Calculated properties

| compound | space group | method | theoretical band gap Eg [eV] |
|---|---|---|---|
| Li6Mg6Ge4Se13 | #217 | DFT-HSE06 | 3.1 |